First-principles data

Q: What does r2SCAN meta-GGA give for NbWRu6Si4 in I4/mmm (+1% uniaxial strain along [001])?
A: The density of states within about 0.4 eV of the Fermi energy is 0.483 states/eV per atom, the strain energy is 1.237 meV/atom and the σ (uniaxial, tension positive) is 2.970 GPa.

Q: What does HSE06 hybrid DFT give for NbBaP₂O₈ in C2/m (+1.5% [100] uniaxial strain) (remark: doubtful: a missing or small moment may come from starting with too little spin, or none)?
A: The density of states within about 0.4 eV of the Fermi energy is 0.168 states/eV per atom.

Task: estimate the optPBE-vdW result for Al₂CuHf in C2/m.
Answer: density of states within about 0.4 eV of the Fermi energy 0.384 states/eV per atom

Q: What does r2SCAN meta-GGA give for Cu₃V in I4/mmm?
A: The density of states within about 0.4 eV of the Fermi energy is 0.620 states/eV per atom and the highest Gamma-point phonon wavenumber of the calculated cell is 284.5 1/cm.